Simulation summary

MoO2Cl on Si-terminated Mo5Si3(110) by r2SCAN+rVV10//rev-vdW-DF2 (remark: the same calculation in rev-vdW-DF2 missed its lab check) -> adsorption energy (negative if bound) -4.36 eV, formation energy (against Mo(s), HCl(g), H2O(g) and H2(g)) -2.42 eV
Ge, H in an interstitial position complexed with a substitutional Ga dopant (H_i–Ga_Ge), at the measured lattice, charge 0 by r2SCAN meta-GGA -> Bader charge of Ge (mean over 2 atoms 4.4 Å from the defect's centre) -0.01 e
surface decomposition of Ru(CH2CHCCH2)* to Ru* + CH2CHCCH2* over Ru(10-15) by r2SCAN+rVV10//rev-vdW-DF2 (remark: the same calculation in rev-vdW-DF2 missed its lab check) -> activation barrier from the adsorbed reactant 0.97 eV
a-InGaZnO (In:Ga:Zn = 4:2:3), O atom (bonded to 3 In at 2.07 to 2.15 Å), defect-free, quenched sample 4 by r2SCAN with semicore states (remark: such values missed their lab check; a learned potential made the glass) -> quadrupole coupling C_Q of ¹⁷O 3.67 MHz
the reaction Al(CH3)2F* → Al(CH3)2* + F* on Al/Ni-terminated NiAl(110) by harmonic transition-state theory on rev-vdW-DF2 (remark: this method missed its lab check on barriers) -> log10 of the forward rate constant in s⁻¹ (200 °C) 7.9, log10 of the forward rate constant in s⁻¹ (300 °C) 8.9, log10 of the forward rate constant in s⁻¹ (400 °C) 9.6, log10 of the backward rate constant in s⁻¹ (300 °C, per site at unit coverages) 12.6, log10 of the reaction probability per collision from the gas (300 °C) 0.0
m-Hf0.5Zr0.5O2 (P21/c), clamped to the polar phase's (011) plane at -1% biaxial strain, in its own lowest orientation, one quasi-random Hf16Zr16O64 cell by r2SCAN+rVV10 -> volume per cation site 35.68 Å³, mean in-plane stress (positive if tensile) 7.5 GPa
gaseous W(tBu)Cl5⁻, doublet, anion of: (tert-butyl)pentachlorotungsten by ωB97X-D3(BJ) -> zero-point energy 3.497 eV
hydroxylated α-Al2O3(0001) surface (15.3 bridging OH nm⁻²), reaction O-H* + MoOCl4 → O-MoOCl3* + HCl (first ligand exchange), 1.37 nm² cell by r2SCAN+rVV10 (remark: not checked against measurements) -> adsorption energy before reaction (negative if bound) -0.87 eV, reaction energy (from the separated reactants to the separated products) -0.22 eV, reaction energy (from the separated reactants to the separated products, at the best site found) -0.87 eV, reaction energy (from the separated reactants to the adsorbed products, before desorption) -0.79 eV, desorption energy of the gaseous product 0.57 eV
dissociation of adsorbed SiCl2SiCl3 into adsorbed SiCl3 and SiCl2 on the Si-terminated C54 TiSi2(111) surface by rev-vdW-DF2 -> Si-Si distance in the transition state (breaking bond) 2.62 Å, magnitude of the transition state's imaginary frequency (rigid slab) 26 cm-1, net Bader charge on the adsorbate in the transition state -0.62 e, zero-point correction to the forward barrier -0.02 eV
Mn-doped monoclinic Hf0.5Zr0.5O2 (P21/c) with Mn on 9.38% of cation sites and charge-compensating vacancies on 4.69% of O sites, stress-free, one quasi-random Zr15Hf14Mn3O61 cell by DFT (PBEsol) -> mean static permittivity (at fixed strain) 19.0, lowest principal static permittivity (at fixed strain) 16.7, middle principal static permittivity (at fixed strain) 19.9, highest principal static permittivity (at fixed strain) 20.4
zinc-blende GaAs (F-43m), S on As's site next to Si on As's site, charge 0, Cs symmetry, local vibrational mode: the 2nd highest of 3 by RPBE at r2SCAN's lattice -> harmonic wavenumber (64-site cell, one k-point) 407 cm-1
monoclinic ZrO2 (P21/c), vacancy of O, charge -1, spin 1/2, on the O site with 4 Zr at a mean 2.21 Å, about C1 symmetry, nucleus: Zr with 6 O at 2.10 to 2.29 Å, with the most spin by DD-PBE0 on HSE06 geometries (remark: hardly checked against measurements for such a metal; much of the isotropic part may be the PAW potential's error; the isotropic part is numerically unsure by about 3 MHz; the orbital term is left out, and may be large; the isotropic part lacks core polarization) -> isotropic ⁹¹Zr hyperfine coupling a 35.8 MHz
amorphous MoO3 with 4.1 OH/nm² (model of the native oxide on Mo), reaction Mo(CO)6 → Mo(CO)5* + CO, 1.46 nm² cell, gas at 10 Pa by transition-state theory on optB88-vdW//r2SCAN+rVV10 (remark: r2SCAN+rVV10 missed its lab check on sticking probabilities; from a constrained structure, not a true saddle; one patch of a glass that a learned potential made; with estimated vibrations) -> Arrhenius activation energy of the reaction from the adsorbed state (250 °C) 1.32 eV, log10 of the rate constant of the reaction from the adsorbed state in s⁻¹ (250 °C) 0.1, log10 of the reaction probability per collision (250 °C) -9.6
vapor-phase conversion of MoO2I2 and CH3 into MoO2I and CH3I by an abstraction mechanism by ωB97X-D3(BJ) -> transition-state entropy at 298 K and 1 bar (relative to the separated reactants, doublet path) -118.5 J/(mol K), zero-point contribution to the transition-state enthalpy (relative to the separated reactants, doublet path) 8.1 kJ/mol
gaseous trifluoroacetylacetone (enol) (Htfac), C atom (bonded to O and 2 C; C-O 1.31 Å, C-C 1.38 to 1.48 Å), isolated molecule by HSE06 ΔSCF on r2SCAN+rVV10 geometries -> core-level C 1s binding energy (from the vacuum level, calibrated to one measured line) 293.80 eV, core-level C 1s binding-energy shift (relative to C bonded to 4 H in gaseous CH4) 2.96 eV
the aqueous cleavage of the Si-Ge bond of Si(GeH3)(OH)2-GeH3 (a cluster model of SiGe) by NH2O⁻, 3 further explicit waters, etchant at 1 mol/L, associative path by r2SCAN-D4/SMD//B3LYP-D4 (remark: this method missed its lab check; the change with temperature is unreliable; ωB97M-V's barriers for Ge and SiGe are far above those from measured etch rates) -> log10 of the Eyring rate per bond in s⁻¹ (80 °C, 1 mol/L of etchant) 6.6
near-interfacial O_i defect in an a-HfO2/a-InGaZnO4 stack, 3.9 Å into the amorphous HfO2 from interface 1, bonded to 3 Hf + 1 O at charge +2, bonded to 3 Hf at charge -2 by r2SCAN meta-GGA (remark: one site in one model; a metastable level in HSE06; the glass itself may hold the carrier; not converged with the cell's size; the same calculation in HSE06 missed its lab check) -> transition level above valence band of amorphous InGaZnO4 (+1/0) 0.92 eV
gaseous GaMe(OSiMe3)⁻, anion of: methyl(trimethylsiloxo)gallium by ωB97M-V//ωB97X-D3(BJ) -> ground-state spin multiplicity 1
clean Si(001)-(2×1), reaction SiH2Cl2(g) → SiHCl2* + H* (dissociative adsorption) at neighbouring atoms of two dimers in one row (bare Ge and bare Ge), 2.36 nm² cell by r2SCAN+rVV10 (remark: this method missed its lab check on barriers; a state with two lone dangling bonds may have a lower, spin-polarized form) -> activation barrier (from the adsorbed state) 0.43 eV, transition-state energy (relative to the separated reactants) -0.01 eV, reverse barrier 1.67 eV, overall barrier (largest rise from any state to a later one) 0.43 eV
N on O's site in amorphous InGaZnO4 (cooled at 270 K/ps), at an O site originally bonded to Ga at 1.90 Å, Zn at 1.98 Å, Zn at 2.05 Å, In at 2.19 Å, Fermi level at the conduction band minimum, against ½N2 and ½O2 by DD-PBE0 (remark: a learned potential made the glass; not checked against measurements, and a related check on crystals missed; one site in one model) -> formation energy (charge +1) 6.02 eV, formation energy (charge -1) 3.55 eV
GaN, Cu replacing Ga (Cu_Ga), charge +1, spin 3/2, about C3v symmetry, nucleus: Ga with 4 N at 1.94 to 1.96 Å, 6.37 Å from the atom with the most spin, mean of 6 alike by DD-PBE0 on HSE06 geometries -> net spin on the atom (in its Voronoi cell) 0.001 electrons
wurtzite-structure AlN with an overall cation-site In fraction of 8.33% and the dopants placed only in every other basal plane, stress-free, Al44In4N48 cell by DFT (PBEsol) -> static permittivity perpendicular to c (at fixed strain) 8.60, static permittivity along c (at fixed strain) 10.08
initially bare Pt(110), after adsorbing 13.8 Cl per nm², removal of one surface atom as PtCl4(g), 0.87 nm² cell by RPBE//r2SCAN+rVV10 (remark: not checked against measurements; a rebuilt layer, which a real surface needn't reach; an upper bound) -> removal energy (at the easiest site found, with any ligands taken from the surface) 0.77 eV
W–Au pair (neutral atoms, isolated), lowest electronic state found by scalar-relativistic r2SCAN -> highest occupied orbital energy (1.6 Å apart) -3.74 eV, highest occupied orbital energy (1.8 Å apart) -3.92 eV, highest occupied orbital energy (2 Å apart) -4.22 eV, highest occupied orbital energy (2.2 Å apart) -4.50 eV, highest occupied orbital energy (2.4 Å apart) -4.77 eV